Calculated properties

| compound | space group | system | functional | remark | result | experiment |
|---|---|---|---|---|---|---|
| TiCo2Ni | P4/mmm | - | r²SCAN+rVV10 | doubtful | volume 11.4 Å³/atom | - |
| tetragonal ordered CdGe0.5Si0.5P2 | I-4 | - | GGA-PBEsol | - | energy of formation -0.16 eV/atom | - |
| WNbC2 | Amm2 | on the lattice of WMoC2 | r2SCAN meta-GGA | - | mean distance to the nearest neighbour 2.166 Å; mean distance from the Nb site to its 6 nearest neighbours 2.219 Å | - |
| rhombohedral SSc2Se2 | R-3m | - | HSE06+D3 | - | calculated band gap 1.98 eV | - |
| orthorhombic Ga2Hf3InRu6 | Immm | - | GGA-PBEsol | - | volume 15.4 Å³/atom | - |
| YPd2Sn | Fm-3m | at 7.5 GPa | AM05 | - | lowest optical phonon at the zone centre (negative if imaginary) 86.48 cm⁻¹ | - |
| tetragonal Mn2Ti | I4/mmm | - | PET-OMat-S (machine-learned potential) | - | lowest optical phonon at the zone centre (negative if imaginary) 221.0 cm⁻¹ | - |
| monoclinic ordered Sn0.25Si0.75 | P2/m | - | r2SCAN meta-GGA | - | volume 23.5 Å³/atom | - |
| trigonal ordered Hg0.25Zn0.75S0.25Te0.75 | P3m1 | +1.6% biaxial strain parallel to (10-10) | MACE-MPA-0 (machine-learned potential) | without LO-TO splitting | top optical phonon 263 cm-1 | - |
| triclinic PI3 (phosphorus(III) iodide) | P-1 | - | r²SCAN+D3(BJ) | - | lowest optical phonon at the zone centre (negative if imaginary) 20.42 cm⁻¹ | - |
| monoclinic ordered In1.5Ga0.5NSb | C2/m | - | HSE06 hybrid DFT | - | energy of formation 0.49 eV/atom | - |
| hexagonal ordered Ba0.25Ca0.75Se | P63/mmc | - | GGA-PBEsol | - | calculated band gap 1.70 eV | - |
| LaAuAl | P-62m | - | vdW-DF-cx | - | calculated band gap 0.00 eV | - |
| chalcopyrite cadmium tin diarsenide | - | - | GGA-PBEsol | - | energy of formation -0.09 eV/atom | formation enthalpy = -60.7 kJ/mol |
| LN-type zinc tin trioxide | - | uniaxial strain ε = +2.25% along [0001] | rigid-ion Morse (force field) | - | volume 11.1 Å³/atom | - |
| cubic Ir3Mn | Pm-3m | - | GGA-PBEsol | without LO-TO splitting | top optical phonon 193 cm-1 | - |
| Ca4Si2Se7S | Pm | +1.6% biaxial strain in the (100) plane | GGA-PBEsol | - | volume 25.1 Å³/atom | - |
| SrCu | R-3m | -3% uniaxial strain along [0001], other dimensions held | GGA-PBEsol | - | lowest optical phonon at the zone centre (negative if imaginary) 74.79 cm⁻¹ | - |
| hexagonal CaO (burnt lime) | P63/mmc | +0.75% biaxial strain parallel to (0001) | HISS | - | calculated band gap 5.59 eV | unstrained CaO (NaCl type, Fm-3m): band gap = 7.0 eV (approximate value) |
| tetragonal GeMg4Se5 | I4/m | +1% biaxial strain parallel to (001) | GGA-PBEsol | - | lowest optical phonon at the zone centre (negative if imaginary) 75.86 cm⁻¹; mean electronic relative permittivity 11.14; long-wavelength refractive index (mean over directions) 3.337 | - |
| tetragonal CuIn3Pd4 | P4/mmm | cell parameters taken from Pd4CuAl3 | GGA-PBEsol | - | resistivity from phonons at 300 K (in the basal plane) 4.515 μΩ cm; resistivity from phonons at 300 K (along c) 5.553 μΩ cm; electron-phonon coupling constant λ 0.214; electrons' mean free path at 300 K 24.40 nm | - |
| tetragonal AgHfZn | P4/nmm | - | r2SCAN meta-GGA | - | volume 17.8 Å³/atom | - |
| tetragonal YNbO4 (yttrium orthoniobate) | I41/amd | - | TPSS | doubtful: it includes the strain energy of another functional's geometry | energy of formation -2.98 eV/atom | - |
| trigonal As2Er3S | P-3m1 | cell parameters taken from Sc3As2S | r2SCAN meta-GGA | doubtful: the cell isn't fully relaxed | net moment 1.44 μB/atom | - |
| half-Heusler GePdZr | F-43m | - | GGA-PBEsol | - | bulk modulus 145 GPa | - |
| hexagonal ordered Mg0.5Zn0.5O | P63mc | - | vdW-DF-C09 | - | volume 12.0 Å³/atom | - |
| orthorhombic HgF2 (mercury difluoride) | Pnma | [100] axis strained by +3%, remaining dimensions unchanged | DD-r²SCANH | - | calculated smallest direct gap 4.146 eV | - |
| rhombohedral ClFK2 | R-3m | - | HSE06+BSE | - | binding energy of the lowest direct exciton 1.152 eV; energy of the lowest bright exciton 5.184 eV; refractive index at 589 nm with excitons 1.621 | - |
| rhombohedral ordered In0.75Ga0.25P0.25Sb0.75 | R3m | - | DFT-LDA | - | volume 30.0 Å³/atom | - |
| Ga3AlN3Sb | Amm2 | - | r2SCAN meta-GGA | - | density 5.679 g/cm³; mean distance to the nearest neighbour 2.041 Å; lattice constant a 3.264 Å; lattice constant b 7.070 Å; lattice constant c 10.13 Å; mean distance from the N site to its 4 nearest neighbours 2.036 Å | - |
| tetragonal ordered Ga0.5Al0.5P | P-4m2 | -0.5% biaxial strain parallel to (001) | GGA-PBEsol | - | volume 20.2 Å³/atom | - |
| tetragonal Ca2O4Ta | I4/mmm | P = 2 GPa | HSE12 | - | density of states within about 0.2 eV of the Fermi level 0.225 states/eV per atom | - |